{"formula": "reaction Rh(EtCp)(cod)(g) + 9/4 CH3CH2OH(g) → Rh(s) + 9/4 CH2CO(g) + 15/2 C2H4(g)", "case": "cod: 1,5-cyclooctadiene", "xc": "ωB97M-V with measured sublimation enthalpies", "remark": "this method missed its lab check", "reaction enthalpy at 298 K [eV]": 6.50}
{"formula": "dicobalt hexacarbonyl tert-butylacetylene adsorbed on Si(111), with one CH3 on each top Si atom", "case": "coverage 0.87 × 10¹⁴ cm⁻², molecular state", "xc": "r2SCAN+rVV10", "remark": "not checked against measurements", "binding energy to the surface (negative if bound) [eV]": -0.72}
{"formula": "gaseous RuCpMe(CO)2", "xc": "PBE0-D3(BJ)", "magnitude of the dipole moment [D]": 3.34, "energy of the highest-lying occupied molecular orbital [eV]": -6.70, "theoretical HOMO–LUMO gap [eV]": 6.02, "ZPE [kJ/mol]": 365.3, "S⦵(298 K) [J/(mol K)]": 435, "harmonic wavenumber of the strongest infrared band [cm⁻¹]": 2067}
{"formula": "Ru vacancy in a stack of amorphous SiO2 between Ru(0001) electrodes with 1.1 more O per nm²", "case": "electrode surface layer at interface 1, local coordination 1×O + 9×Ru, areal concentration 10.5×10¹³ cm⁻²", "xc": "LAK", "remark": "one site in one model; only its sign was checked against measurements", "Δφ_bn (positive if EWF rises) [eV]": -0.05}
{"formula": "aqueous conversion of [Ce(SO4)2(H2O)5] (distorted capped square antiprismatic, singlet, ligand bound by 4 sulfuryl O) to [Ce(SO4)2(H2O)6] (capped square antiprismatic, singlet, ligand bound by 3 sulfuryl O)", "case": "balanced by liquid water; ligand, in any protonation state: sulfate", "xc": "ωB97M-V/SMD//B3LYP-D4 with no outer waters", "remark": "not checked against measurements", "ΔG⦵ at 25 °C [kJ/mol]": 6.8}
{"formula": "amorphous-phase InGaZnO4", "case": "12 non-hydroxyl O atoms (those within 4 Å of the defect) at interstitial H (charge +1; as a hydroxyl; nearest metals Zn at 2.2 Å, Ga at 2.3 Å, In at 2.4 Å, In at 2.6 Å and Zn at 2.7 Å)", "xc": "r2SCAN meta-GGA", "remark": "not checked against measurements; a learned potential made the glass; without the cell's charged background, about 0.2 eV higher per unit of positive charge", "average initial-state O 1s BE shift vs. the same atoms in the defect-free cell [eV]": 0.14}
{"formula": "gallium zinc oxide (amorphous, 1 Ga per 1 Zn)", "case": "Zn atom (bonded to 4 O; 3.26 Å from the defect) at interstitial H (charge -1; as H on metal; nearest metals Ga at 1.6 Å, Zn at 2.4 Å, Ga at 3.0 Å, Ga at 3.2 Å and Zn at 3.3 Å)", "xc": "LAK on r2SCAN geometries", "remark": "such values missed their lab check; a learned potential made the glass; usually not the lowest form at this charge", "⁶⁷Zn C_Q [MHz]": 19.4}
{"formula": "H/Ge(110) (H-capped everywhere but the reacting site)", "case": "gain peak (mostly the Ge-H stretch of GeH bonded to three Ge) in the infrared difference spectrum (after less before, reacting groups only, field normal to the surface, 20 cm-1 line width) of the step SiH4(g) → SiH3* + H* (at two bonded surface atoms (bare Ge and bare Ge)), 1.4 nm² supercell", "xc": "r2SCAN+rVV10", "remark": "the product may have lower forms", "harmonic normal-mode frequency [cm⁻¹]": 2044}
{"formula": "gas-phase dissociative ionization e⁻ + TiCl3(OPh) → TiCl2(OPh)⁺ + Cl + 2 e⁻", "xc": "ωB97M-V//ωB97X-D3(BJ)", "remark": "not checked against measurements; a ground state's spin is unsure", "thermochemical reaction threshold ΔE(0 K) [eV]": 12.04}
{"formula": "reaction cyclo[CH2CHCHCHCHCH]* → C6H6* + H* on Al-terminated γ-TiAl(110)", "xc": "harmonic transition-state theory on r2SCAN+rVV10//rev-vdW-DF2", "remark": "the same calculation in rev-vdW-DF2 missed its lab check on barriers; the slab's lower magnetic state isn't used", "log10 of the forward rate coefficient in s⁻¹ at 200 °C": 6.8, "log10 of the forward rate coefficient in s⁻¹ at 300 °C": 8.0, "log10 of the forward rate coefficient in s⁻¹ at 400 °C": 8.8, "300 °C reverse rate constant per site at unit coverages, log10(k/s⁻¹)": -1.7}
{"formula": "(2×2)-O_fcc/Ir(111) at θ_O = 0.25", "case": "Si atom (bonded to 4 C) of intact adsorbed SiMe4, 0.98 nm⁻² coverage", "xc": "r2SCAN ΔSCF on r2SCAN+rVV10 geometries", "remark": "its lab check passed, but had no case like this", "Si 2p3/2 binding energy (referenced to the Fermi level, calibrated to one measured line) [eV]": 99.61}
{"formula": "the reaction AlH2Cl* → AlHCl* + H* on Al-terminated RuAl(100)", "xc": "harmonic transition-state theory on RPBE//rev-vdW-DF2", "log10 of the forward rate coefficient in s⁻¹ at 200 °C": 3.5, "log10 of the forward rate coefficient in s⁻¹ at 300 °C": 5.2, "log10 of the forward rate coefficient in s⁻¹ at 400 °C": 6.4, "300 °C reverse rate constant per site at unit coverages, log10(k/s⁻¹)": 9.3, "log10 γ at 300 °C, γ = reaction probability per gas-surface collision": 0.0}
{"formula": "gas-phase reaction e + SF3Cl → SF3 + Cl⁺ + 2e", "xc": "B2GP-PLYP-D3(BJ)//ωB97X-D3(BJ)", "remark": "not checked against measurements", "thermochemical reaction threshold ΔE(0 K) [eV]": 15.13}
{"formula": "wz-Al0.75Sc0.25N with a cation-site La concentration of 12.5%", "case": "zero external stress, single Al30Sc12La6N48 SQS cell, lowest-lying free (unconstrained) switching path found, 48-f.u. cell", "xc": "r2SCAN meta-GGA", "remark": "not checked against measurements", "activation barrier for ferroelectric switching [meV per formula unit]": 39.7}
{"formula": "free-standing (101) slab of polar orthorhombic (Pca21) Hf0.5Zr0.5O2 with 8 cation layers", "case": "polar axis c, Hf and Zr in alternate planes, with 1 × (O replaced by N on the positive face and O replaced by F on the negative face) per 37 Å² cell", "xc": "r2SCAN+rVV10", "remark": "not checked against measurements", "cation layer 1 effective coordination number (layers numbered from the +P face)": 4.6, "cation layer 2 effective coordination number (layers numbered from the +P face)": 6.1, "cation layer 3 effective coordination number (layers numbered from the +P face)": 6.7, "cation layer 4 effective coordination number (layers numbered from the +P face)": 6.7, "cation layer 5 effective coordination number (layers numbered from the +P face)": 6.6, "cation layer 6 effective coordination number (layers numbered from the +P face)": 6.7}
{"formula": "anti-NiAs-type NbN", "xc": "rev-vdW-DF2", "remark": "not checked against measurements", "ΔG_f(200 °C) from Nb(s) and N2(g, 1 bar), harmonic approximation [eV/atom]": -1.042, "ΔG_f(300 °C) from Nb(s) and N2(g, 1 bar), harmonic approximation [eV/atom]": -0.991, "ΔG_f(400 °C) from Nb(s) and N2(g, 1 bar), harmonic approximation [eV/atom]": -0.940}